{"compound": "orthorhombic beryllium silicon nitride", "space_group": "#33", "system": "substitutional Cu on the Si site (Cu_Si), 1 in 8", "method": "r2SCAN+rVV10", "substitutional energy [eV]": 7.77}
{"compound": "CrFe3Co4", "space_group": "#42", "method": "PBEsol", "electronic density of states near the Fermi level (within about 0.4 eV) [states/eV per atom]": 1.453, "spin polarisation in the vicinity of the Fermi level [%]": 19.41, "largest local spin magnetic moment μ_spin [μ_B]": 0.938, "energy relative to the composition-weighted average of CrCo and FeCo in their Pmma forms [meV per atom]": -32.18}
{"compound": "TaWGe", "space_group": "#189", "method": "r2SCAN", "D_calc [g/cm3]": 15.17, "⟨dNN⟩ [Å]": 2.603, "cell parameter a [Å]": 7.055, "unit-cell edge length c [Å]": 3.332, "average distance between Ge and its 6 nearest neighbours [Å]": 2.619}
{"compound": "AgAu3Hg4SeS3", "space_group": "#1", "method": "PBEsol", "calculated band-gap energy [eV]": 0.39}
{"compound": "AuCu5", "space_group": "#65", "system": "(1 0 0) face, 3.7 Å film", "method": "PBEsol", "surface energy σ [J/m2]": 1.68}
{"compound": "CaRuGa2", "space_group": "#166", "system": "substitutional Ag on the Ru site (Ag_Ru), 1 in 8", "method": "HSEsol", "electronic density of states near the Fermi level (within about 0.4 eV) [states/eV per atom]": 0.341}
{"compound": "LiTiIrSn", "space_group": "#216", "method": "HSE06", "calculated band-gap energy [eV]": 1.79}
{"compound": "Ru3Al2B2", "space_group": "#65", "system": "(1 0 0) face, 6.0 Å film", "method": "PBEsol+DMFT", "long-time d-shell moment in the paramagnet (maximum over sites) [μ_B]": 0.263, "max. instantaneous d moment [μ_B]": 1.495, "quasi-particle mass in units of the bare band mass": 1.221}
{"compound": "Zr3Ta2AlC2", "space_group": "#156", "system": "(11-20) face, 4.7 Å film", "method": "HSE06", "work function φ [eV]": 3.50}
{"compound": "Be3HgZn2Te6", "space_group": "#156", "system": "substitutional Cl on the Te site (Cl_Te) (next to 3 Be and 1 Zn), 1 in 18", "method": "PBEsol", "substitutional energy [eV]": 0.93}
{"compound": "tristrontium dibismuthide", "space_group": "#148", "system": "substitutional Te on the Bi site (Te_Bi), 16.7% Te", "method": "r2SCAN", "remark": "doubtful: two programs disagree under PBEsol", "net magnetic moment of the simulation cell (spin only) [μ_B]": 0.998}
{"compound": "LaRh2Zn5", "space_group": "Immm", "system": "In substituting for Zn (9-fold site), 1 in 20", "method": "HISS", "electronic density of states near the Fermi level (within about 0.4 eV) [states/eV per atom]": 0.372}
{"compound": "ordered AlP0.5Sb0.5", "space_group": "#160", "system": "substitutional Bi on the Sb site (Bi_Sb) (site 2 of 2), 1 in 8", "method": "RS-DDH", "calculated widest band gap in the vicinity of the Fermi level [eV]": 0.913, "calculated energy gap between occupied and unoccupied states [eV]": 0.913}
{"compound": "Au3Al2", "space_group": "Pnma", "system": "(100) surface, 6.0 Å film", "method": "HSE06", "calculated band-gap energy [eV]": 0.00}
{"compound": "EuNiGe3", "space_group": "#107", "system": "(1 0 0) face, 6.4 Å film", "method": "r2SCAN", "electronic density of states near the Fermi level (within about 0.2 eV) [states/eV per atom]": 0.688, "spin polarisation in the vicinity of the Fermi level [%]": 36.30, "largest local spin magnetic moment μ_spin [μ_B]": 6.851}
{"compound": "YCo2Si2", "space_group": "#139", "method": "MN12-L", "electronic density of states near the Fermi level (within about 0.4 eV) [states/eV per atom]": 0.430}
{"compound": "Zr8CO3", "space_group": "#12", "system": "neutral Zr monovacancy (V_Zr) (site 2 of 3), 36-atom cell, from the pure elements", "method": "PBEsol", "E_f [eV]": 2.72}
{"compound": "YSc2Hf3N6", "space_group": "C2/m", "method": "HSE06", "electronic density of states near the Fermi level (within about 0.4 eV) [states/eV per atom]": 0.178}
{"compound": "Co2GaGe2", "space_group": "#164", "system": "(0001) face, 4.7 Å film", "method": "rMS-RPBEl", "remark": "doubtful", "work function φ [eV]": 4.70}
{"compound": "TiPtPdAu", "space_group": "#119", "method": "EAM (force field)", "V/N [Å^3/atom]": 16.1}
{"compound": "Al3Ga3N5P", "space_group": "#1", "method": "r2SCAN", "V/N [Å^3/atom]": 12.2}
{"compound": "Zr2CrN3", "space_group": "#71", "system": "(0 1 0) face, 4.5 Å film", "method": "PBEsol", "⟨dNN⟩ [Å]": 2.142, "slab thickness between the outermost nuclei [Å]": 2.725, "shortest interatomic distance [Å]": 2.132}
{"compound": "NbFeP", "space_group": "Pnma", "system": "(010) surface, 7.1 Å film", "method": "PBEsol", "surface energy σ [J/m2]": 3.22}
{"compound": "USeO5", "space_group": "P21/m", "system": "sheet, 2 layers", "method": "rVV10", "calculated direct band gap [eV]": 2.065}
{"compound": "TiTaNb", "space_group": "#156", "system": "neutral Ta monovacancy (V_Ta), 27-atom cell", "method": "r2SCAN+SOC", "electronic density of states near the Fermi level (within about 0.4 eV) [states/eV per atom]": 1.347}
{"compound": "Ba2IrRh3Ga10", "space_group": "#8", "method": "r2SCAN", "average distance between Ir and its 7 nearest neighbours [Å]": 2.524, "average distance between Rh and its 7 nearest neighbours [Å]": 2.517}
{"compound": "BaFe4Sb12", "space_group": "Im-3", "system": "Os substituting for Fe, 1 in 8", "method": "HSE06", "electronic density of states near the Fermi level (within about 0.4 eV) [states/eV per atom]": 0.207, "spin polarisation in the vicinity of the Fermi level [%]": 51.54, "net magnetic moment of the simulation cell (spin only) [μ_B]": 16, "largest local spin magnetic moment μ_spin [μ_B]": 3.146}
{"compound": "Sr3Ru4Sn4", "space_group": "I-42m", "system": "neutral Ru vacancy, 33-atom cell", "method": "r2SCAN", "electronic density of states near the Fermi level (within about 0.4 eV) [states/eV per atom]": 0.622}
{"compound": "YNi2B2C", "space_group": "I4/mmm", "system": "(100) surface, 7.0 Å film", "method": "PBEsol", "work function φ [eV]": 4.18}
{"compound": "Ti3C2N", "space_group": "#71", "system": "(0 1 0) face, 4.3 Å film", "method": "LDA", "electronic density of states near the Fermi level (within about 0.2 eV) [states/eV per atom]": 0.342}
{"compound": "YGeBi", "space_group": "#63", "method": "r2SCAN", "formation energy from the elements [eV per atom]": -0.66}
{"compound": "SrZn2InGa", "space_group": "Imm2", "system": "(100) surface, 8.7 Å film", "method": "HSE06", "electronic density of states near the Fermi level (within about 0.2 eV) [states/eV per atom]": 0.345}